NiAl in Pm-3m, cubic, Co on Al's site at the antiphase boundary on (112), one half-crystal displaced by 1/2[11-1] relative to the other; RPBE on r²SCAN geometries (remark: not checked against measurements); E_seg at the site nearest the fault plane, negative for binding -0.591 eV
the first transition state in the aqueous cleavage of the B-O bond of BF2-OSi(OH)3 (a cluster model of borosilicate glass) by H3PO4 with H3O⁺, 3 further explicit waters, etchant at 1 mol/L, its parts already together, associative path; at this point: B-O forms and H transfer; B3LYP-D4/C-PCM; distance between the central B and the leaving O 1.366 Å; imag. freq. (abs. value) 200 cm^-1; internuclear distance of the nascent B–O bond 1.970 Å; angle θ between the incipient bond and the bond to the leaving group (LG) 103 °
unsupported (011) thin film of polar orthorhombic HfO2 (space group Pmn21) with a thickness of 5 metal-atom layers, indexed on a 3.4 × 5.1 × 3.8 Å cell, 1 HF adsorbed on each face per 43 Å² cell, faces labelled by the as-cut polarization; r²SCAN+rVV10 (remark: not checked against measurements; the film left that phase as it relaxed, and what it became depends on the search); slab energy in excess of the bulk crystal and free HF at 0 K, divided by the total area of both surfaces 0.362 J m⁻²; excess energy over the bulk monoclinic (P21/c) polymorph and free HF molecules at 0 K 208.2 meV per cation
GaN, Li replacing Ga complexed with Sc replacing Ga (Li_{Ga}–Sc_{Ga}), charge 0, spin 1, about Cs symmetry, nucleus: Ga with 4 N at 1.93 to 1.95 Å, 1.95 Å from the atom with the most spin, mean of 2 alike; HSE (remark: the isotropic part lacks core polarization); gallium-69 hyperfine parameter along the principal axis of weakest coupling -49.8 MHz; ⁶⁹Ga principal hyperfine coupling constant (second largest in magnitude) -51.1 MHz; largest-magnitude principal value of the ⁶⁹Ga hyperfine tensor -51.6 MHz
Si,Ce co-doped antipolar orthorhombic Pbca ZrO2 with 6.25% Si and 6.25% Ce on the cation sites, relaxed lattice parameters and positions (zero stress), one Zr28Si2Ce2O64 SQS, no configurational averaging; r²SCAN+rVV10; Q_Bader(Si), mean 3.27 e; Q_Bader(Zr), mean 2.69 e; Q_Bader(Ce), mean 2.41 e; Q_Bader(O), mean -1.35 e
monoclinic ZrO2 in P21/c, monoclinic, F replacing O complexed with Y replacing Zr (F_{O}–Y_{Zr}), charge -1, spin 1/2, on the O site with 3 Zr at a mean 2.09 Å, about C1 symmetry, nucleus: Zr with 7 O at 2.05 to 2.30 Å, 3.31 Å from the atom with the most spin; HSE (remark: hardly checked against measurements for such a metal; much of the isotropic part may be the PAW potential's error; the isotropic part is numerically unsure by about 3 MHz; the orbital term is left out, and may be large; the isotropic part lacks core polarization); ⁹¹Zr hyperfine interaction tensor eigenvalue closest to zero 6.67 MHz; intermediate-magnitude principal value of the ⁹¹Zr hyperfine tensor 10.8 MHz; zirconium-91 principal hyperfine coupling (largest in magnitude) 13.5 MHz
Al0.75Sc0.25N:Mg,Si (8.33 and 8.33 cat%, respectively), layered hexagonal structure with the layers fixed flat, relaxed lattice parameters and positions (zero stress), one Al28Sc12Si4Mg4N48 SQS, no configurational averaging; GGA-PBEsol (remark: not checked against measurements); ΔE relative to wurtzite 84.1 meV per formula unit
bare (110)-oriented Mo, band of the antisymmetric Mo-O stretch of O bonded to three Mo (the lower in wavenumber of 2 such; one mode per cell) at the reacting site after the step OMe* → O* + CH3* (earlier: OMe is adsorbed alone), supercell cross-section 1.1 nm²; GGA-PBEsol (remark: not checked against measurements; the product may have lower forms); IR band intensity per simulation cell (electric field along the surface normal) 0.1 km/mol
NiSi2 in Fm-3m, cubic, fluorite phase, (001)[100] shear deformation with the remaining strain components free to relax; r²SCAN; min. phonon freq. (17.5% shear strain, small-supercell q-points, excl. Γ acoustic modes, imaginary if < 0) 2.67 THz
TiN/Al0.67Sc0.33N/TiN stack in short circuit ((0001)-oriented wurtzite film, Ti-terminated (111) electrodes), 8 cation planes thick, ordered alloy with zigzag chains of the rarer cation, rock-salt TiN strained to fit the film, single domain, with Mg in place of all the outermost cations at its top interface, polarized away from the top interface, planes counted from the interface that the polarization points away from; r²SCAN+rVV10 (remark: not checked against measurements; the electrode is strained by up to 5.6%); cation–anion polar displacement along the film normal in cation plane 7 0.50 Å; cation–anion polar displacement along the film normal in cation plane 8 0.54 Å
the aqueous cleavage of the Si-Ge bond of SiH2(GeH3)-GeH3 (a cluster model of SiGe) by water, 4 further explicit waters, in pure water, direct path with no adduct; ωB97M-V/SMD//B3LYP-D4 (remark: this method missed its lab check; the change with temperature is unreliable; ωB97M-V's barriers for Ge and SiGe are far above those from measured etch rates); Gibbs free energy barrier at 80 °C (largest rise from the reactants or any preceding minimum) 129.4 kJ/mol; log10 of the reaction rate per bond in 1/s from the Eyring equation for pure water at 80 °C -6.3; Gibbs free energy barrier at 160 °C (largest rise from the reactants or any preceding minimum) 144.5 kJ/mol; log10 of the reaction rate per bond in 1/s from the Eyring equation for pure water at 160 °C -4.5
aqueous cleavage of the Si-O bond of SiF-O at a corner of the prism Si6O9, on the edge between its two triangles, whose other corners bear H (a cluster model of SiO2) by HF with H3O⁺, 3 additional explicit water molecules, 1 M preassociated etchant, associative pathway; ωB97M-V/SMD//B3LYP-D4 (remark: this method missed its lab check); electronic energy ΔE of the prereaction complex referenced to the free reactants -22.6 kJ/mol; relative electronic energy of TS1 (Si–F formation and H transfer, separated reactants set to zero) -11.3 kJ/mol; electronic energy change on forming the intermediate adduct from the isolated reactants -21.6 kJ/mol; electronic energy of TS2 (Si-O bond cleavage and H transfer) relative to the separated reactants -6.6 kJ/mol; product complex (PC) electronic energy relative to infinitely separated reactants -41.2 kJ/mol
ZrN in Fm-3m, cubic, fully relaxed (001)[100] shear deformation; GGA-PBEsol (remark: not checked against measurements); engineering shear strain γm corresponding to the stress maximum 31.5 %
LiNbO3-type LiTaO3, Cl replacing O (Cl_{O}); DD-RSH-CAM (remark: this method missed its lab check); donor ionization energy (+/0) 0.67 eV
the gas-phase protolysis RhCl3 + (CH3)2NNH2 → Rh(CH3N(CH3)NH)Cl2 + HCl; ωB97X-D3(BJ) (remark: a ground state's spin is unsure); activation entropy at 298 K and 1 bar relative to the separated reactants on the singlet surface -194.7 J/(mol K); change in zero-point energy on going from the free reactants to the singlet transition state -4.6 kJ/mol
amorphous Ga2O3, O atom (of a hydroxyl; neighbours Ga at 1.86 Å (which has 4 O), Ga at 1.97 Å (5 O); H at 0.968 Å; 0.97 Å from the defect) at interstitial H (charge -1; as a hydroxyl; nearest metals Ga at 2.4 Å, Ga at 2.4 Å, Ga at 2.9 Å, Ga at 3.3 Å and Ga at 3.4 Å); LAK on r²SCAN geometries (remark: such values missed their lab check; a learned potential made the glass; metals trap two of the electrons; includes a lasting rearrangement of the glass); nuclear quadrupole coupling constant C_Q of ¹⁷O 7.10 MHz; η (EFG) 0.88
Ce-doped polar orthorhombic ZrO2 (Pca2₁) with Ce on 12.5% of cation sites, Zr28Ce4O64 SQS supercell, one configuration, matched to the polar phase's (111) plane at 0% biaxial strain, own lowest-energy orientation; r²SCAN+rVV10 (remark: not checked against measurements); calculated band gap Eg (counting any defect levels) 2.30 eV
Os2Al3 in I4/mmm, tetragonal, free-standing 0.67 nm thick (101) film, 11-layer slab, Al-terminated on both sides, outermost Al–Al interlayer spacing 0.59 Å before relaxation; RPBE on rescaled r²SCAN geometries (remark: this method missed its lab check on elements' work functions); work function Φ 3.79 eV
8.2 H atoms nm⁻² on initially bare Si0.5Ge0.5(100) with p(2×2) buckled dimers, removal of one surface atom as SiH2(g), 1.23 nm^2 surface supercell; r²SCAN+rVV10 (remark: not checked against measurements; a rebuilt layer, which a real surface needn't reach; an upper bound; one random arrangement of the alloy); removal energy at the easiest site found, with any ligands taken from the surface 4.91 eV
reactant complex (RC) of the protolysis Mo(CH3O)Cl3(g) + CH3OH(g) → Mo(CH3O)2Cl2(g) + HCl(g), 2S+1 = 3; ωB97X-D3(BJ); entropy change from the isolated reactants at 298 K and 1 bar -172.9 J/(mol K); Hirshfeld fragment charge (first reactant) -0.20 e; total spin population on the atoms of the first reactant 1.96
MgZn3Se4 in P-43m, cubic, Ge replacing Mg (Ge_{Mg}), ordered alloy; HSE (remark: a charge may not be stable; the host's gap may be too narrow); E(2+/+) - E_VBM 1.32 eV; E_CBM - E(2+/+) 1.32 eV; E(+/0) - E_VBM 1.52 eV; donor ionization energy (+/0) 1.12 eV
amorphous In-Ga-Zn oxide (In:Ga:Zn = 5:1:6), O atom (of a hydroxyl; neighbours Zn at 1.99 Å (which has 4 O), Zn at 1.99 Å (4 O), In at 2.49 Å (4 O); H at 0.971 Å; 0.97 Å from the defect) at interstitial H (charge -1; as a hydroxyl; nearest metals Zn at 2.4 Å, Zn at 2.4 Å, In at 2.6 Å, In at 2.7 Å and Ga at 3.1 Å); LAK on r²SCAN geometries (remark: such values missed their lab check; a learned potential made the glass; it may ionize in a larger cell; metals trap two of the electrons, and in HSE06 such forms are almost never as stable as charge +1); nuclear quadrupole coupling constant C_Q of ¹⁷O -6.61 MHz; η (EFG) 0.41
substitutional Ta on the Co site at the coincidence-site interface of Si-terminated CoSi2(111) and N-terminated WC-structured TaN(0001), solute on an Co site, 0.7 Å from the interface, 0.86 nm²/solute, 7:12 matched surface cells, rotated 10.9°, TaN strained by -2.2%/-2.2%; r²SCAN (remark: not checked against measurements; an idealized interface, with no sites tried inside the TaN; may depend strongly on the coverage; a lower structure may exist; the clean interface may be only metastable; the solute relaxes over 1 Å off that site); segregation energy from its most stable form, off the lattice sites beside an empty Co site, in bulk CoSi2 (negative if bound) -3.31 eV
clean Si0.25Ge0.75(001)-2×1, band of the symmetric As-H stretch of AsH2 bonded to Si (one mode per cell) at the reacting site after the step AsH3(g) → AsH2* + H* (at the two atoms of one dimer (bare Si and bare Si)), 2.5 nm² cell; rev-vdW-DF2 (remark: the product may have lower forms); average bond length for the stretching mode 1.541 Å
perovskite-phase BaTiO3 with Sr occupying 2 of the Ba sites and Zr occupying 2 of the Ti sites in 8 formula units, one quasi-random cell, stress-free, space group Cm, pseudocubic axes a ≤ b ≤ c, single domain at 0 K and fixed strain; r²SCAN+rVV10 with PBEsol's Born charges and ε∞ (remark: this method missed its lab check; the cell is polar, so this may be a frozen ferroelectric's response); mean static relative permittivity 44.7; zero-frequency relative permittivity along a 52.2; zero-frequency dielectric constant for E ∥ b 52.2; c-axis static dielectric constant 29.7
non-crystalline In–Ga–Zn oxide with [In]:[Ga]:[Zn] = 1:3:6, Ga atom (bonded to 4 O; to 5 O without the defect; 3.36 Å from the defect) at interstitial H (charge -1; as a hydroxyl; nearest metals Zn at 2.5 Å, Zn at 2.6 Å, In at 2.7 Å, In at 2.8 Å and In at 3.1 Å); HSE06 on r²SCAN geometries (remark: such values missed their lab check; a learned potential made the glass; metals trap two of the electrons, and in HSE06 such forms are almost never as stable as charge +1); nuclear quadrupole coupling constant C_Q of ⁷¹Ga -15.7 MHz
amorphous HfO2 on amorphous In2O3, added F atom (bonded to 2 Hf at 2.11 Å with an angle of 139°; 5.5 Å into the amorphous HfO2 from the interface) at an O vacancy with added F (charge +1; 5.5 Å into the amorphous HfO2 from the interface) in a stack; PBEsol ΔSCF on HSE06 geometries (remark: atoms' shifts narrowly missed their lab check; one small model of the interface); F 1s core-electron binding energy (CEBE) relative to Ev of amorphous In2O3, after one-point calibration to experiment 684.22 eV
reaction HCl* → Cl* + H* on Si-terminated PtSi(011) (axes b < a < c) precovered with 6.3 Cl per nm², cell cross-section 1.58 nm^2; r²SCAN+rVV10//rev-vdW-DF2 (remark: the same calculation in rev-vdW-DF2 missed its lab check on clean surfaces' barriers; the layer rearranges into a higher form than its reference, and a lower one may exist; the surface itself rearranges); reverse activation barrier from the separately adsorbed products 0.78 eV
Al(N(CH3)2)2(hfac) adsorbed on Al/Cu-terminated η2-CuAl(001) (axes b < c < a), hfac: hexafluoroacetylacetonate; rev-vdW-DF2 (remark: this method missed its lab check); adsorption energy (negative values indicate binding) -3.78 eV; formation energy from Al(s), CH4(g), NH3(g), H2O(g), HF(g) and H2(g) 7.43 eV
amorphous In-Ga-Zn oxide (In:Ga:Zn = 1:1:2), Ga atom (neighbours O at 1.84, 1.85 and 1.88 Å; H at 1.52 Å; nearest metal In at 2.94 Å; 1.52 Å from the defect) at an O vacancy with one H 3.7 Å away (charge -1; as H on metal; the missing O was bonded to 2 Ga and 1 Zn; the metals nearest to the vacant site are Zn at 1.4 Å, In at 1.9 Å, Zn at 2.3 Å, Ga at 3.0 Å and Zn at 3.3 Å); LAK ΔSCF on r²SCAN geometries (remark: not checked against measurements; a learned potential made the glass; metals trap two of the electrons, and in HSE06 such forms are almost never as stable as charge +1; without the cell's charged background, about 0.2 eV higher per unit of positive charge); Ga 2p core-level binding energy shift relative to the Ga average in the defect-free film 0.10 eV
rutile (TiO2), Ga replacing Ti complexed with a H interstitial (Ga_{Ti}–H_{i}), defect charge 0, C1 point symmetry; RPBE at r²SCAN's lattice (remark: the perfect host has unstable modes in r2SCAN); H-O bond distance at the defect site 0.982 Å; H...O separation between the hydrogen of the defect and the closest acceptor it points towards 2.088 Å
non-crystalline In–Ga–Zn oxide with [In]:[Ga]:[Zn] = 1:2:1, Zn atom (bonded to 4 O; 2.95 Å from the defect) at interstitial H (charge -1; as H on metal; nearest metals Ga at 1.6 Å, Zn at 2.1 Å, In at 2.8 Å, Zn at 3.0 Å and Zn at 3.2 Å); LAK on r²SCAN geometries (remark: such values missed their lab check; a learned potential made the glass; usually not the lowest form at this charge); ⁶⁷Zn NMR quadrupolar coupling parameter C_Q 15.3 MHz